Calculated properties

substitutional Sn on the Hf site in amorphous Hf41Si11N48, mean over sites
functional: DFT (r2SCAN)
remark: not checked against measurements; a learned potential made the glass; other atoms move most in some hops; some hops end in hardly any well; some hops differ from the host atom's; sites were chosen for an easy hop of the host's atom
difference in vacancy-mediated diffusion activation energy from Hf self-diffusion, taken as barrier difference less vacancy binding energy: -1.26 eV

the aqueous equilibrium [Fe(C2H7NO)(H2O)4]²⁺ ⇌ [Fe(C2H7NO)(OH)(H2O)2]⁺ + H2O + H⁺, ligand, in any protonation state: ethanolamine
functional: ωB97M-V/SMD//B3LYP-D4 with no outer waters and a literature proton hydration energy
remark: this method missed its lab check; the method's mean absolute error on like measurements is 4.1 log units
pK_a at 25 °C: 7.5
ΔG°_rxn(25 °C): 42.8 kJ mol⁻¹

a single Ta adatom on Ni(100)
functional: RPBE
remark: the same calculation in r2SCAN+rVV10 missed its lab check on metal adatoms
adsorption energy relative to the free atom (negative = bound): -6.539 eV

clean GaAs (110), reaction Ga(CH3)3(g) → Ga(CH3)2* + CH3* (dissociative adsorption; Ga(CH3)2 goes to the As atom and CH3 to the In atom) at two bonded surface atoms (bare In and bare As), 1.35 nm² cell
functional: r2SCAN+rVV10
Ga–As distance for the bond formed in the reaction, in the product: 2.42 Å
C–In distance for the bond formed in the reaction, in the product: 2.17 Å

amorphous gallium zinc oxide with an atomic Ga:Zn ratio of 5:1, Ga atom (bonded to 5 O; to 4 O without the defect; 3.43 Å from the defect) at interstitial H (charge -1; as a hydroxyl; nearest metals Ga at 2.4 Å, Ga at 2.5 Å, Ga at 2.8 Å, Ga at 3.0 Å and Ga at 3.2 Å)
functional: DFT (r2SCAN)
remark: such values missed their lab check; a learned potential made the glass; metals trap two of the electrons; includes a lasting rearrangement of the glass
quadrupole interaction constant C_Q of the ⁷¹Ga nucleus: 25.6 MHz
EFG asymmetry parameter η: 0.30

α-alumina (R-3c, rhombohedral), interstitial Al, net spin 1 μB at charge +2 and 0 μB at charge +1
functional: hybrid DFT (HSE06)
remark: one charge is never the lowest (negative U); from an extrapolated curve; such barriers missed their lab check, and real ones can be far lower
classical electron capture barrier at charge +2 from the configuration coordinate diagram: 0.01 eV

an O vacancy near the interface of HfSiO4 on Si(001), 2.7 Å into the amorphous HfSiO4 from interface 1, the upper (001) face of Si against HfSiO4, total charge +1, reaction: H in the O vacancy → the vacancy + H on a nearby anion
functional: r2SCAN + harmonic transition-state theory
remark: one path at one site in one model; only H's modes are counted; no tunnelling; not checked against measurements
k_H/k_D for the forward reaction at 125 °C: 0.8
k_H/k_D for the forward reaction at 400 °C: 1.0

2×1-reconstructed Si(001), otherwise H-terminated, reaction I* + H* → HI(g) (recombinative desorption) at the two atoms of one dimer (Si-I and Ge-H), 2.36 nm² cell
functional: rev-vdW-DF2//r2SCAN+rVV10
remark: r2SCAN+rVV10 missed its lab check on barriers; a lower path may exist; no saddle was found
activation energy: 2.48 eV

amorphous mixed oxide of indium, gallium and zinc in the atomic proportions 5:1:3, O atom (bonded to 4 In at 2.06 to 2.36 Å), defect-free, quenched sample 6
functional: r2SCAN with semicore states
remark: such values missed their lab check; a learned potential made the glass
¹⁷O NMR quadrupolar coupling parameter C_Q: 1.55 MHz

HZO (Pc, monoclinic), interstitial O, net spin 1 μB at charge +1 and 0 μB at charge 0
functional: hybrid DFT (HSE06)
remark: one charge is never the lowest (negative U); such energies were too low in their lab check
classical (Franck-Condon) emission energy for radiative electron capture at charge +1: 3.47 eV

α-cristobalite SiO2(101) surface with 4.9 single silanol groups per nm², band of the Ru-O stretch of O bonded to C and Ru (mixed with the skeletal bend at Ru bonded to four O; one mode per cell) at the reacting site after the step O-Ru(C5H5)* + HCOOH → O-Ru(O2CH)* + CpH (earlier: RuCp2 binds at O-H and loses Cp as CpH), 1.6 nm² cell
functional: DFT (PBEsol)
remark: the product may have lower forms
d_avg of the bonds involved in the stretching mode: 2.038 Å

Te-doped GaSb (F-43m, 6.25% of Sb sites substituted, 1.1×10²¹ cm⁻³), periodic array of neutral dopants, at the undoped r2SCAN+rVV10 lattice, no spin-orbit coupling
functional: TASK on r2SCAN geometries
remark: the same calculation in HSE06 missed its lab check
computed bandgap shift of the undoped host with the same number of added electrons and a uniform compensating background: -0.013 eV

transition state of the gas-phase reaction MoH2Cp2 + SiF(OSiH3)3 → MoH2CpF + Si(OSiH3)3(cyclo[CHCHCHCHCH]), singlet path; second reactant: a molecular model of a fluoride; surface modeled: silica
functional: ωB97X-D3(BJ)
imaginary frequency magnitude: 127 cm⁻¹
overall charge on the first reactant's atoms by Hirshfeld (stockholder) partitioning: 0.49 e

aluminum nitride, interstitial N paired with Al-site Ga, in its lowest form at each charge
functional: hybrid DFT (HSE06)
remark: not checked against measurements
(2+/+) level relative to the valence band maximum: 0.66 eV
∂(ε(+2/+1) − E_VBM)/∂P: -6 meV/GPa
linear pressure coefficient of E_CBM − ε(+2/+1): 50 meV/GPa

H loss from Si3H8* to give SiH3SiH2SiH2* and H* on the Si-terminated (112) facet of tetragonal-phase MoSi2 already carrying 5.6 I adatoms per nm², 1.24 nm² cell
functional: rev-vdW-DF2
remark: this method missed its lab check on clean surfaces' barriers; the barrier may be far too high, as the path may not begin at the reactant's lowest pose; the surface itself rearranges; the layer rearranges into a higher form than its reference, and a lower one may exist; the search may have missed a lower arrangement of the layer; it binds differently on the clean surface
ΔE_a,app (covered − clean), with gas-phase reference states: 0.97 eV

InN (P63mc) with O on 2.78% of the N sites (8.9×10²⁰ cm⁻³), periodic array of neutral dopants, at the undoped r2SCAN lattice, no spin-orbit coupling
functional: DFT (r2SCAN)
remark: the same calculation in HSE06 missed its lab check
optical band gap widening (undoped host, same electron concentration, jellium background): 1.728 eV
Drude effective mass of the pure host with as many conduction electrons on a homogeneous positive background: 0.427 m₀
unscreened plasma energy ħω_p of the undoped host at the same electron density in jellium: 1.70 eV

hydroxylated m-ZrO2(-111) at a bridging OH coverage of 4.5 nm⁻², C atom (bonded to 2 C and F, and to Zr of the surface) of intact adsorbed hexafluorobutadiene, coverage 0.75 per nm²
functional: PBEsol ΔSCF on r2SCAN+rVV10 geometries
remark: its lab check passed, but had no case like this
binding energy E_b of the carbon 1s level with respect to the vacuum level of the surface without adsorbates (calibrated to one measured line): 290.57 eV

a-Hf2Si2O5N2, reaction Si-N + HBr → Si-Br + H-N of one molecule with one Si-N bond, at one 1.75 Å bond picked for a low transition state and as typical, with the attacked Si bonded to 2 O and 2 N, and the leaving N to 3 Si at angles of 110° and 120° to the bond
functional: r2SCAN on r2SCAN+rVV10 geometries
remark: not checked against measurements; a learned potential made the glass; other bonds change too; the search is unsure in glasses with a metal
relative energy ΔE of the reactant complex (free gas + empty glass = 0): 1.81 eV

clean InP (110), neutral Ge atom on In's site, 1.47 nm² cell
functional: RPBE//r2SCAN+rVV10
remark: r2SCAN+rVV10 missed its lab check; may include the trapping of the dopant's carrier
total-energy difference E_surface layer − E_6th layer: -0.52 eV
segregation energy from the sixth atomic layer to the second atomic layer, negative if favourable: -0.17 eV
E(layer 3) − E(layer 6): -0.14 eV
E_seg(6→4), negative = favourable: 0.00 eV

hexagonal lanthanum oxide (P-3m1, trigonal), H interstitial defect paired with La-site Y, in its lowest form at each charge
functional: hybrid DFT (HSE06)
remark: not checked against measurements
lowest principal value of the force dipole tensor at defect charge q = +1, Fermi level at the top of the valence band (positive when it dilates the crystal): -3.8 eV
intermediate principal double-force moment of the defect (elastic dipole, positive = expansive), charge +1, Fermi level at the top of the valence band: 0.0 eV
most positive principal value of the elastic dipole tensor for charge state +1, Fermi level pinned at the VBM (positive for an expansive defect): 2.3 eV

gaseous isocyanic acid (HNCO), C atom (bonded to O and N), isolated molecule
functional: CCSD(T) with a fixed core hole on r2SCAN+rVV10 geometries
C 1s CLS relative to C coordinated to 4 H in an isolated CH4 molecule: 5.10 eV

gaseous Co(vtms)(CO)2(NO)⁺, doublet, cation of: dicarbonyl(nitrosyl)(vinyltrimethylsilane)cobalt
functional: ωB97X-D3(BJ)
Hirshfeld atomic charge of Co: 0.18 e
Hirshfeld charge on the vinyltrimethylsilane ligand: 0.32 e
minimum Hirshfeld charge on a single CO ligand: 0.17 e
Hirshfeld charge of the most positive CO ligand: 0.18 e
Hirshfeld charge on the nitrosyl ligand: 0.16 e
Hirshfeld spin population on the Co atom: 1.73

excess oxygen atom in a-Ta39Al14N47, mean over cells, most stable site half filled in equilibrium with ideal triplet O2 gas
functional: PBEsol on rescaled r2SCAN geometries
remark: not checked against measurements; a most stable site has a host atom moved to another place, and a lower one may have been missed; the glass itself settled at a site, which makes this unsure; a learned potential made the glass
log₁₀(P_gas/1 bar) at T = 25 °C: -140.8
log₁₀(P_gas/1 bar) at T = 100 °C: -110.5
log₁₀(P_gas/1 bar) at T = 400 °C: -57.0

a parallel bilayer of CdI2-type PbBr2 in AbC AbC stacking, sites lettered from the bottom, anions in capitals
functional: optB86b-vdW
remark: not checked against measurements; sensitive to the choice of valence shells
vdW gap d_vdW (atomic plane to atomic plane): 2.942 Å

Zr on Mo's site beside O on S's site in free-standing monolayer 2H-MoS2
functional: hybrid DFT (HSE06)
remark: may be a broken-symmetry spin state; such sites, shapes and spins missed their lab check
total spin magnetisation (q = 0): 0.0 μB

amorphous indium zinc oxide with an atomic In:Zn ratio of 2:1, O atom (neighbours In at 2.08 Å (which has 5 O), In at 2.12 Å (6 O), In at 2.18 Å (6 O)), defect-free, quenched sample 8, 1 eV broadening, energy scale calibrated to ZnO's measured peak
functional: r2SCAN with a full core hole
remark: not checked against measurements; a learned potential made the glass
O K-edge XAS peak cross-section (1st of 2 peaks): 0.97 Mb
cross section at the 2nd of 2 maxima in the O K-edge NEXAFS: 0.68 Mb

cobalt disilicide (Fm-3m, cubic), chromium impurity atoms dissolved, rich limits set by the pure elements or spontaneous vacancies, ignoring other compounds
functional: PBEsol on r2SCAN geometries
remark: the same calculation in r2SCAN missed its lab check; this route is in doubt
Q (V_Co mechanism, equilibrium, Co-rich, from the most stable site): 6.72 eV
activation energy for Co-vacancy-mediated diffusion at equilibrium under Si-rich conditions, referenced to the most stable site: 3.25 eV

amorphous InGaZnO4 with a low mass density of 5.24 g cm⁻³, O atom (bonded to 2 Ga and 1 Zn; to 1 In, 2 Ga and 1 Zn without the defect; 2.51 Å from the defect) at an O vacancy with one H 2.5 Å away (charge -1; as H on metal; the missing O was bonded to 1 In and 2 Zn; the metals nearest to the vacant site are Zn at 1.2 Å, In at 1.9 Å, Zn at 2.8 Å, Ga at 3.1 Å and Ga at 3.4 Å)
functional: DFT (r2SCAN)
remark: not checked against measurements; a learned potential made the glass; metals trap two of the electrons, and in HSE06 such forms are almost never as stable as charge +1; without the cell's charged background, about 0.2 eV higher per unit of positive charge; with the core hole its sign may differ
initial-state O 1s core-level binding energy shift relative to the O average in the defect-free film: 0.83 eV
ΔE_B(O 1s, initial state) with respect to the same site in the defect-free cell: -0.04 eV

amorphous mixed oxide of indium, gallium and zinc in the atomic proportions 4:1:1, O atom (bonded to 3 In at 2.12 to 2.20 Å), defect-free, quenched sample 5
functional: r2SCAN with semicore states
remark: such values missed their lab check; a learned potential made the glass
¹⁷O NMR quadrupolar coupling parameter C_Q: 3.25 MHz

reaction [Cu(Me-amd)]2(g) → 2 Cu(s) + 7/2 C(s) + 2 N2(g) + 9/2 CH4(g), Me-amd: N,N'-dimethylacetamidinate
functional: rev-vdW-DF2
remark: this method missed its lab check, putting depositions too far uphill
reaction energy from total electronic energies: -3.66 eV
Δ_rG at 200 °C, p_i = 1 bar for every gas: -7.67 eV
Δ_rG at 300 °C, p_i = 1 bar for every gas: -8.40 eV
Δ_rG at 400 °C, p_i = 1 bar for every gas: -9.12 eV

Al(C2H5)* on Al/Ru-terminated RuAl(110)
functional: r2SCAN+rVV10//rev-vdW-DF2
remark: the same calculation in rev-vdW-DF2 missed its lab check; the slab's lower magnetic state isn't used
formation energy E_f with respect to solid aluminum and gaseous CH4 and H2: -0.18 eV

second intermediate in the aqueous cleavage of the Si-N bond of SiF3-NHSiH3 (a cluster model of silicon nitride) by water, 2 further explicit waters, in pure water, associative path; at this point: adduct
functional: B3LYP-D4/C-PCM
distance between the central Si and the leaving N: 1.749 Å